Ru2Si (Pnma) / r2SCAN / optical absorption per unit volume of a small spherical particle in water between 400 and 700 nm: 10 μm²/μm³ / optical absorption per unit volume of a small spherical particle in water between 700 and 1350 nm: 3.4 μm²/μm³
hexagonal Ti4CuInC2 (P-6m2) / r2SCAN / optical absorption per unit volume of a small spherical particle in water between 400 and 700 nm: 13 μm²/μm³ / optical absorption per unit volume of a small spherical particle in water between 700 and 1350 nm: 6.5 μm²/μm³
Sn2Se2S (Cmc21) / r2SCAN+rVV10 / optical absorption per unit volume of a small spherical particle in water between 400 and 700 nm: 9.4 μm²/μm³ / optical absorption per unit volume of a small spherical particle in water between 700 and 1350 nm: 5.3 μm²/μm³
TiRhAl (P-62m) / r2SCAN / optical absorption per unit volume of a small spherical particle in water between 400 and 700 nm: 12 μm²/μm³ / optical absorption per unit volume of a small spherical particle in water between 700 and 1350 nm: 3.4 μm²/μm³
cubic MgPdTe (F-43m) / r2SCAN / optical absorption per unit volume of a small spherical particle in water between 400 and 700 nm: 6.5 μm²/μm³ / optical absorption per unit volume of a small spherical particle in water between 700 and 1350 nm: 3.4 μm²/μm³
orthorhombic MgHf5Rh6 (Immm) / r2SCAN / optical absorption per unit volume of a small spherical particle in water between 400 and 700 nm: 17 μm²/μm³ / optical absorption per unit volume of a small spherical particle in water between 700 and 1350 nm: 7.4 μm²/μm³
TiPd2 (I4/mmm) / r2SCAN / optical absorption per unit volume of a small spherical particle in water between 400 and 700 nm: 8.0 μm²/μm³ / optical absorption per unit volume of a small spherical particle in water between 700 and 1350 nm: 5.3 μm²/μm³
tetragonal Sc5Mg2Rh2In (P4/mbm) / r2SCAN / optical absorption per unit volume of a small spherical particle in water between 400 and 700 nm: 20 μm²/μm³ / optical absorption per unit volume of a small spherical particle in water between 700 and 1350 nm: 7.0 μm²/μm³
Ti5Au2Si2 (Cmce) / r2SCAN / optical absorption per unit volume of a small spherical particle in water between 400 and 700 nm: 17 μm²/μm³ / optical absorption per unit volume of a small spherical particle in water between 700 and 1350 nm: 4.7 μm²/μm³
LaPtIn6 (P4/mmm) / r2SCAN / optical absorption per unit volume of a small spherical particle in water between 400 and 700 nm: 12 μm²/μm³ / optical absorption per unit volume of a small spherical particle in water between 700 and 1350 nm: 4.6 μm²/μm³
tetragonal Sr2Pd3AgGe4 (P-4m2) / r2SCAN / optical absorption per unit volume of a small spherical particle in water between 400 and 700 nm: 39 μm²/μm³ / optical absorption per unit volume of a small spherical particle in water between 700 and 1350 nm: 4.3 μm²/μm³
monoclinic TaPd3Au (C2/m) / r2SCAN / optical absorption per unit volume of a small spherical particle in water between 400 and 700 nm: 10 μm²/μm³ / optical absorption per unit volume of a small spherical particle in water between 700 and 1350 nm: 4.1 μm²/μm³
monoclinic Y5TiN6 (C2/m) / r2SCAN / optical absorption per unit volume of a small spherical particle in water between 400 and 700 nm: 9.2 μm²/μm³ / optical absorption per unit volume of a small spherical particle in water between 700 and 1350 nm: 17 μm²/μm³
monoclinic Sc2Zr3Ru2 (C2/m) / r2SCAN / optical absorption per unit volume of a small spherical particle in water between 400 and 700 nm: 13 μm²/μm³ / optical absorption per unit volume of a small spherical particle in water between 700 and 1350 nm: 4.8 μm²/μm³
monoclinic Ca2Rh2InSn3 (Cm) / r2SCAN / optical absorption per unit volume of a small spherical particle in water between 400 and 700 nm: 19 μm²/μm³ / optical absorption per unit volume of a small spherical particle in water between 700 and 1350 nm: 7.7 μm²/μm³
PtCuAl4 (P4/mmm) / r2SCAN / optical absorption per unit volume of a small spherical particle in water between 400 and 700 nm: 28 μm²/μm³ / optical absorption per unit volume of a small spherical particle in water between 700 and 1350 nm: 1.7 μm²/μm³